strontium copper silicide (SrCu3Si2) (space group P63/mmc), (10-10) surface, 10.4 Å thin film; HSE06 hybrid DFT; density of states within about 0.2 eV of the Fermi energy: 0.257 states/eV per atom